Simulation summary

Within transition-state theory on rev-vdW-DF2//r²SCAN+rVV10, the etch step SF6(g) → 3 F (each on 1 Si) + SF3 (on 1 Si) (SF6 breaking its S-F bond) on bare Si(100) with tilted surface dimers in a p(2×2) arrangement (in-plane supercell area: 1.18 nm2) (remark: not checked against measurements) is found to have a log10 of the rate of crossing the barrier in s⁻¹ (from the gas at 1 Torr, per free site, 25 °C) of 2.8, a log10 of the rate of crossing the barrier in s⁻¹ (from the gas at 1 Torr, per free site, 250 °C) of 3.0, a log10 of the rate of crossing the barrier in s⁻¹ (from the gas at 1 Torr, per free site, 600 °C) of 3.3, a log10 of the rate constant of crossing the barrier in s⁻¹ (from the adsorbed state, 25 °C) of 9.9 and a log10 of the rate constant of crossing the barrier in s⁻¹ (from the adsorbed state, 250 °C) of 11.2.
The etch step (*O)2Si(OH)2 + H3PO4(g) → (*O)Si(OH)2(OPO(OH)2) + *OH (H3PO4 breaking the Si-O back bond) on α-quartz SiO2(0001) surface with 9.7 geminal OH groups per nm² (lateral cell size: 1.44 nm²) was studied in transition-state theory on r²SCAN+rVV10 (remark: this method missed its lab check on barriers), where its log10 of the rate of crossing the barrier in s⁻¹ (from the gas at 1 Torr, per free site, 250 °C) equals -8.9, its log10 of the rate of crossing the barrier in s⁻¹ (from the gas at 1 Torr, per free site, 600 °C) equals -5.7, its log10 of the rate constant of crossing the barrier in s⁻¹ (from the adsorbed state, 25 °C) equals -19.1, its log10 of the rate constant of crossing the barrier in s⁻¹ (from the adsorbed state, 250 °C) equals -6.1 and its log10 of the rate constant of crossing the barrier in s⁻¹ (from the adsorbed state, 600 °C) equals 0.8.
Within transition-state theory on HSE06-D3(BJ)//r²SCAN+rVV10, the reaction N-AlMe(OiPr)* + N → N-AlMe(OCMe2)* + NH (hydrogen abstraction by a radical; following N-H* + AlMe2(OiPr) → N-AlMe(OiPr)* + CH4; the grafted Al is bonded to one N and one NH2 of the surface) on AlN(10-10) surface with one NH2 bonded to each topmost Al atom and one H to each topmost N atom (computational cell spanning 0.93 nm^2) (remark: not checked against measurements) is found to have a log10 of the rate of crossing the barrier in s⁻¹ (from the gas at 1 Torr, per free site, 100 °C) of 2.2, a log10 of the rate of crossing the barrier in s⁻¹ (from the gas at 1 Torr, per free site, 200 °C) of 2.9, a log10 of the rate of crossing the barrier in s⁻¹ (from the gas at 1 Torr, per free site, 300 °C) of 3.3 and a log10 of the rate of crossing the barrier in s⁻¹ (from the gas at 1 Torr, per free site, 400 °C) of 3.7.
Within transition-state theory on rev-vdW-DF2//r²SCAN+rVV10, the reaction Si2H6(g) + H* → SiH3* + SiH4(g) (exchange with a surface group; the molecule's Si atom gives one of its own H atoms to the leaving group, and takes the surface's) at a surface Si atom on H-covered Si(001)-2×1, with one C atom just under the site (2.36 nm² simulation cell) (remark: not checked against measurements) is found to have a log10 of the rate of crossing the barrier in s⁻¹ (from the gas at 1 Torr, per free site, 400 °C) of -9.1, a log10 of the rate of crossing the barrier in s⁻¹ (from the gas at 1 Torr, per free site, 600 °C) of -6.4, a log10 of the rate of crossing the barrier in s⁻¹ (from the gas at 1 Torr, per free site, 800 °C) of -4.6, a log10 of the rate of crossing the barrier in s⁻¹ (from the gas at 1 Torr, per free site, 1000 °C) of -3.4, a log10 of the rate constant of crossing the barrier in s⁻¹ (from the adsorbed state, 400 °C) of -0.8 and a log10 of the rate constant of crossing the barrier in s⁻¹ (from the adsorbed state, 600 °C) of 2.2.
The reaction GeH4(g) → GeH3* + H* (dissociative adsorption; GeH3 goes to the Ge atom and H to the Si atom) at the two atoms of one dimer (bare Si and bare Ge) on clean Si(001)-2×1 (2.36 nm² cell) was studied in transition-state theory on RPBE//r²SCAN+rVV10 (remark: r2SCAN+rVV10 missed its lab check on barriers), where its log10 of the rate of crossing the barrier in s⁻¹ (from the gas at 1 Torr, per free site, 400 °C) equals -0.4, its log10 of the rate of crossing the barrier in s⁻¹ (from the gas at 1 Torr, per free site, 600 °C) equals 0.4, its log10 of the rate of crossing the barrier in s⁻¹ (from the gas at 1 Torr, per free site, 800 °C) equals 1.0 and its log10 of the rate of crossing the barrier in s⁻¹ (from the gas at 1 Torr, per free site, 1000 °C) equals 1.4.
The reaction Ge2H6(g) → Ge2H5* + H* (dissociative adsorption) at the two atoms of one dimer (bare Ge and bare Ge) on otherwise H-covered Ge(001)-2×1 (2.56 nm² cell) was studied in transition-state theory on rev-vdW-DF2//r²SCAN+rVV10 (remark: r2SCAN+rVV10 missed its lab check on barriers), where its log10 of the rate of crossing the barrier in s⁻¹ (from the gas at 1 Torr, per free site, 300 °C) equals 0.0, its log10 of the rate of crossing the barrier in s⁻¹ (from the gas at 1 Torr, per free site, 400 °C) equals 0.2, its log10 of the rate of crossing the barrier in s⁻¹ (from the gas at 1 Torr, per free site, 500 °C) equals 0.4, its log10 of the rate constant of crossing the barrier in s⁻¹ (from the adsorbed state, 300 °C) equals 7.3, its log10 of the rate constant of crossing the barrier in s⁻¹ (from the adsorbed state, 400 °C) equals 8.0 and its log10 of the rate constant of crossing the barrier in s⁻¹ (from the adsorbed state, 500 °C) equals 8.6.
Within transition-state theory on r²SCAN+rVV10, the reaction N-H* + Si(nPr)Cl3 → N-Si(nPr)Cl2* + HCl (first ligand exchange) on β-Si3N4(0001) with 6.0 NH2 and 6.0 NH per nm² (1.50 nm² cell) (remark: this method missed its lab check on barriers) is found to have a log10 of the rate of crossing the barrier in s⁻¹ (from the gas at 1 Torr, per free site, 100 °C) of -2.1, a log10 of the rate of crossing the barrier in s⁻¹ (from the gas at 1 Torr, per free site, 200 °C) of -1.9, a log10 of the rate of crossing the barrier in s⁻¹ (from the gas at 1 Torr, per free site, 300 °C) of -1.7, a log10 of the rate of crossing the barrier in s⁻¹ (from the gas at 1 Torr, per free site, 400 °C) of -1.5, a log10 of the rate constant of crossing the barrier in s⁻¹ (from the adsorbed state, 100 °C) of 4.5 and a log10 of the rate constant of crossing the barrier in s⁻¹ (from the adsorbed state, 200 °C) of 6.1.
The reaction SiH4(g) → SiH3* + H* (dissociative adsorption; SiH3 goes to the P atom and H to the Si atom) at the two atoms of one dimer (bare Si and bare P) on clean (001) surface of silicon with 2×1 periodicity (2.36 nm² simulation cell) was studied in transition-state theory on RPBE//r²SCAN+rVV10 (remark: r2SCAN+rVV10 missed its lab check on barriers), where its log10 of the rate of crossing the barrier in s⁻¹ (from the gas at 1 Torr, per free site, 400 °C) equals -1.8, its log10 of the rate of crossing the barrier in s⁻¹ (from the gas at 1 Torr, per free site, 600 °C) equals -0.6, its log10 of the rate of crossing the barrier in s⁻¹ (from the gas at 1 Torr, per free site, 800 °C) equals 0.1 and its log10 of the rate of crossing the barrier in s⁻¹ (from the gas at 1 Torr, per free site, 1000 °C) equals 0.7.
The etch step HF(g) → F (on 2 Cu) + H (on 3 Cu) (HF breaking its H-F bond) on bare Cu(110) (1.08 nm² cell) was studied in transition-state theory on r²SCAN+rVV10 (remark: not checked against measurements), where its log10 of the rate of crossing the barrier in s⁻¹ (from the gas at 1 Torr, per free site, 25 °C) equals 5.1, its log10 of the rate of crossing the barrier in s⁻¹ (from the gas at 1 Torr, per free site, 250 °C) equals 4.3, its log10 of the rate of crossing the barrier in s⁻¹ (from the gas at 1 Torr, per free site, 600 °C) equals 4.1, its log10 of the rate constant of crossing the barrier in s⁻¹ (from the adsorbed state, 25 °C) equals 8.3, its log10 of the rate constant of crossing the barrier in s⁻¹ (from the adsorbed state, 250 °C) equals 9.9 and its log10 of the rate constant of crossing the barrier in s⁻¹ (from the adsorbed state, 600 °C) equals 10.8.
The ligand transfer F* + SiHCl(CH3)2 → Cl* + SiHF(CH3)2, which hands Cl to a top Ga atom (originally bonded to 5 F) on GaF3(01-12) (5-fold-coordinated site) (in-plane supercell area: 2.01 nm2) was studied in transition-state theory on rev-vdW-DF2//r²SCAN+rVV10 (remark: r2SCAN+rVV10 missed its lab check on barriers), where its log10 of the rate of crossing the barrier in s⁻¹ (from the gas at 1 Torr, per free site, 250 °C) equals 3.9, its log10 of the rate of crossing the barrier in s⁻¹ (from the gas at 1 Torr, per free site, 350 °C) equals 3.3, its log10 of the rate constant of crossing the barrier in s⁻¹ (from the adsorbed state, 150 °C) equals 6.5, its log10 of the rate constant of crossing the barrier in s⁻¹ (from the adsorbed state, 250 °C) equals 7.6 and its log10 of the rate constant of crossing the barrier in s⁻¹ (from the adsorbed state, 350 °C) equals 8.3.
Within transition-state theory on rev-vdW-DF2//r²SCAN+rVV10, the etch step SF6(g) → F (on 1 Pd) + F (on 3 Pd) + SF4 (on 1 Pd), where the SF4 is held only through its F, with no bond from its S to the surface (SF6 breaking its S-F bond) on bare Pd(111) (1.05 nm² cell) (remark: not checked against measurements; its electronic state is in doubt) is found to have a log10 of the rate of crossing the barrier in s⁻¹ (from the gas at 1 Torr, per free site, 25 °C) of -1.1, a log10 of the rate of crossing the barrier in s⁻¹ (from the gas at 1 Torr, per free site, 250 °C) of 1.3, a log10 of the rate of crossing the barrier in s⁻¹ (from the gas at 1 Torr, per free site, 600 °C) of 3.0, a log10 of the rate constant of crossing the barrier in s⁻¹ (from the adsorbed state, 25 °C) of 6.6 and a log10 of the rate constant of crossing the barrier in s⁻¹ (from the adsorbed state, 250 °C) of 9.9.
Within transition-state theory on HSE06-D3(BJ)//r²SCAN+rVV10, the ligand transfer F* + GeCl4 → Cl* + GeFCl3, which hands Cl to a top Hf atom (originally bonded to 6 F) on (100) HfF4 surface (in-plane supercell area: 1.52 nm2) (remark: r2SCAN+rVV10 missed its lab check on barriers; the products lie above the transition state) is found to have a log10 of the rate of crossing the barrier in s⁻¹ (from the gas at 1 Torr, per free site, 150 °C) of -1.9, a log10 of the rate of crossing the barrier in s⁻¹ (from the gas at 1 Torr, per free site, 250 °C) of -1.5, a log10 of the rate of crossing the barrier in s⁻¹ (from the gas at 1 Torr, per free site, 350 °C) of -1.2, a log10 of the rate constant of crossing the barrier in s⁻¹ (from the adsorbed state, 150 °C) of 3.5, a log10 of the rate constant of crossing the barrier in s⁻¹ (from the adsorbed state, 250 °C) of 5.1 and a log10 of the rate constant of crossing the barrier in s⁻¹ (from the adsorbed state, 350 °C) of 6.2.